Computed values

Formula; Space group; Theory; Interband ε2 (3 eV); Interband ε2 (5 eV)
Hf2Ge; I4/mcm; r²SCAN; 15; 9.5